cubic NbV4Mo (No. 216) by r2SCAN meta-GGA => energy of formation -0.1 eV/atom
orthorhombic CeBeH5 (No. 44) by r2SCAN meta-GGA => states at the Fermi level 0.071 per eV per atom
orthorhombic Sc5Mg4Zn2 (No. 55) by r2SCAN meta-GGA => net moment 0.1 μB/atom
orthorhombic TiFeNiPt (No. 47) by r2SCAN meta-GGA => absorption of a small sphere in water (400 to 700 nm) 8.7 μm²/μm³, absorption of a small sphere in water (700 to 1350 nm) 2.1 μm²/μm³
tetragonal RhCuGa2 (No. 119) by r2SCAN meta-GGA => volume 13 Å³/atom
trigonal BiScTeO6 (No. 163) by GW (G0W0@r2SCAN) => calculated least direct gap 4.05 eV, quasiparticle weight at valence top 0.78, quasiparticle weight at conduction bottom 0.81, calculated band gap with spin-orbit coupling 3.75 eV, calculated least direct gap with spin-orbit coupling 3.75 eV
tetragonal MnPd12Au3 (No. 123) by r2SCAN meta-GGA => sizes of spin moments (with spin-orbit coupling, Mn) 4.18 μB, net spin moment (with spin-orbit coupling) 6.60 μB per formula unit
cubic CsRb2IrH6 (No. 225) by HSE06 hybrid DFT => calculated band gap 4.6 eV
CaAu11Ga (C2/m) by r2SCAN meta-GGA => nearest neighbours (Au–Ga) 2.55 Å, nearest neighbours (Au–Au) 2.74 Å, nearest neighbours (Ca–Au) 3.32 Å
triclinic C10H16O4 (No. 2) by r2SCAN+rVV10 shifted to the HSE06 gap => refractive index at 589 nm (at 32° from a) 1.62, refractive index at 589 nm (at 21° from b) 1.63, refractive index at 589 nm (at 22° from c) 1.64
monoclinic boron sulfide (B2S3) (No. 9) by r2SCAN meta-GGA => bulk modulus 86 GPa
monoclinic Sc2Ir2GaAl3 (No. 8) by r2SCAN meta-GGA => permittivity at 633 nm (ε1) -2.5, permittivity at 633 nm (ε2) 17